First-principles data

DFT (PBEsol) run on substitutional Ta on the Ni site at the Σ5(310)[001] symmetric tilt grain boundary of CsCl-type NiAl, areal solute density 1.29 atoms/nm² (remark: not checked against measurements) finished: segregation energy from the same sort of site in bulk NiAl (negative if bound) (most stable site) = -2.02 eV
HSE06 on r²SCAN geometries run on a-InGaZnO4 (cooling rate 3 K/ps), Ga atom (bonded to 5 O at 1.85 to 2.12 Å), quenched structure 5, no defects (remark: such values missed their lab check; a learned potential made the glass) finished: quadrupole coupling C_Q of ⁷¹Ga = -8.9 MHz
transition-state theory on r²SCAN+rVV10 run on methylated amorphous SiO2 with 2.8 Si-CH3/nm² and 1.4 OH/nm² (model of SiOCH), reaction C4H12NSi* + NH3 → C4H14N2Si + H* at a full inhibitor layer of bis(dimethylamino)dimethylsilane (bound by SiMe2(NMe2)2 + H* → SiC4H12N* + C2H7N; 0.7 per nm²), 1.45 nm² periodic slab, gas held at 10 Pa (remark: this method missed its lab check on layers' densities and losses; one patch of a glass that a learned potential made; the slab may have a lower form) finished: log10 of the rate constant of desorption of the gaseous product in s⁻¹ (250 °C) = 10.7, log10 of the reaction probability per collision (250 °C) = -16.4
CCSD(T)//ωB97X-D3(BJ) run on H atom loss from gaseous GaH(OH)2 to form Ga(OH)2 (remark: not checked against measurements) finished: bond dissociation energy at 0 K = 3.44 eV